Calculated properties

ordered Ge0.5Si0.5O2 (P2_1/c), (001) surface plane, 7.0 Å film
functional: DFT-PBE
nearest-neighbor distance averaged over all atoms: 1.718 Å
vertical distance between the film's topmost and bottommost nuclei: 6.627 Å
minimum nearest-neighbour distance: 1.642 Å

1T-PtSe2 (P-3m1), sheet, 2 layers
functional: PBE+D3(BJ)
nearest-neighbor distance averaged over all atoms: 2.518 Å
thickness excluding van der Waals radii: 7.606 Å
average interlayer distance d: 4.983 Å

iron diantimonide (Pnnm), (010) surface plane, 12.9 Å film
functional: DFT-PBEsol
remark: doubtful
nearest-neighbor distance averaged over all atoms: 2.496 Å
vertical distance between the film's topmost and bottommost nuclei: 11.62 Å
minimum nearest-neighbour distance: 2.425 Å

Sc4AlInN6 (Cmmm), (010) surface, 20.2 Å film
functional: DFT-PBE
nearest-neighbor distance averaged over all atoms: 2.156 Å
vertical distance between the film's topmost and bottommost nuclei: 18.22 Å
minimum nearest-neighbour distance: 2.002 Å

pyrite-type palladium diarsenide, (001) surface plane, 6.0 Å film
functional: DFT (LDA)
nearest-neighbor distance averaged over all atoms: 2.388 Å
vertical distance between the film's topmost and bottommost nuclei: 4.038 Å
minimum nearest-neighbour distance: 2.387 Å

NiAs-type chromium(II) telluride (P6_3/mmc), (10-10) surface plane, 3.6 Å film
functional: DFT-PBE
nearest-neighbor distance averaged over all atoms: 2.805 Å
vertical distance between the film's topmost and bottommost nuclei: 2.171 Å
minimum nearest-neighbour distance: 2.805 Å

ordered Sn0.5Ge0.5Se (Pmc2_1), ultrathin sheet, 1 layer
functional: rev-vdW-DF2
nearest-neighbor distance averaged over all atoms: 2.625 Å
thickness excluding van der Waals radii: 2.703 Å
unit cell dimension a: 4.090 Å
unit cell dimension b: 4.397 Å

In3P2As (P3m1), (11-20) surface plane, 6.3 Å film
functional: DFT (LDA)
nearest-neighbor distance averaged over all atoms: 2.528 Å
vertical distance between the film's topmost and bottommost nuclei: 4.817 Å
minimum nearest-neighbour distance: 2.494 Å

Au4Cu (C2/m), (001) surface, 11.7 Å film
functional: DFT-PBE
nearest-neighbor distance averaged over all atoms: 2.702 Å
vertical distance between the film's topmost and bottommost nuclei: 9.807 Å
minimum nearest-neighbour distance: 2.678 Å

ordered FeSe0.25S0.75, ultrathin sheet
functional: DFT-PBEsol
nearest-neighbor distance averaged over all atoms: 2.159 Å
thickness excluding van der Waals radii: 2.597 Å
unit cell dimension a: 5.042 Å
mean nearest-neighbour (NN) distance of sulfur for a coordination number of 4: 2.142 Å
mean nearest-neighbour (NN) distance of selenium for a coordination number of 4: 2.284 Å

ordered In0.25Ga0.75S, ultrathin sheet
functional: DFT-PBEsol
nearest-neighbor distance averaged over all atoms: 2.365 Å
thickness excluding van der Waals radii: 4.908 Å
unit cell dimension a: 3.641 Å
unit cell dimension b: 6.319 Å
mean nearest-neighbour (NN) distance of indium for a coordination number of 4: 2.511 Å
mean nearest-neighbour (NN) distance of gallium for a coordination number of 4: 2.395 Å

zirconium monocarbide, (001)-oriented film, about 9 Å thick, with Ti for the outermost Zr
functional: DFT-PBE
nearest-neighbor distance averaged over all atoms: 2.173 Å
thickness excluding van der Waals radii: 6.847 Å
distance from a substituted site to the nearest host atom in the film: 2.085 Å

RuFe2Ni (P4/mmm), (110) surface, 4.2 Å film
functional: DFT-PBE
nearest-neighbor distance averaged over all atoms: 2.446 Å
vertical distance between the film's topmost and bottommost nuclei: 2.310 Å
minimum nearest-neighbour distance: 2.430 Å

IrPtO4 (Cmmm), (100) surface plane, 9.7 Å film
functional: DFT-PBE
nearest-neighbor distance averaged over all atoms: 1.994 Å
vertical distance between the film's topmost and bottommost nuclei: 8.898 Å
minimum nearest-neighbour distance: 1.969 Å

Janus SnSSe (P3m1), sheet, 2 layers
functional: PBE+D3(BJ)
nearest-neighbor distance averaged over all atoms: 2.642 Å
thickness excluding van der Waals radii: 8.999 Å
average interlayer distance d: 5.920 Å

MoSi2C3 (Imm2), (010) surface plane, 4.8 Å film
functional: DFT-PBE
nearest-neighbor distance averaged over all atoms: 1.825 Å
vertical distance between the film's topmost and bottommost nuclei: 3.371 Å
minimum nearest-neighbour distance: 1.767 Å